Calculated properties

CaMg9Co2 (P6/mmm) was studied in PET-OMat-S (machine-learned potential), where its formation energy equals 0.1 eV/atom. Al3NPAs (P3m1) (+2% biaxial strain in the (0001) plane, other dimensions held) was studied in MACE-MPA-0 (machine-learned potential), where its softest optical mode frequency at q = 0 (negative if unstable) equals 87.71 cm^-1. A sheet of SnPbSSe (+0.75% biaxial strain in its plane) was studied in revPBE, where its CBM effective mass equals 0.18 m₀. Within TPSS, Li3Zr2Ir3B (R3m) is found to have an electronic density of states near the Fermi level (within about 0.2 eV) of 0.590 states/eV per atom. Within HSE06@PBE, MgKAs (P4/nmm) is found to have a calculated lowest direct band-gap energy E_dir of 1.809 eV. Within MACE-MPA-0 (machine-learned potential), InGa3N4 (Cm) is found to have a Debye temperature (elastic) of 520.8 K. Within LDA, Al4PAs3 (Cm) (on the lattice of Ga4PAs3) (remark: doubtful) is found to have a CBM effective mass of 0.33 m₀. A two-dimensional (2D) nanosheet of BiSbTe3 was studied in HSE06, where its VBM depth below vacuum equals 5.5 eV.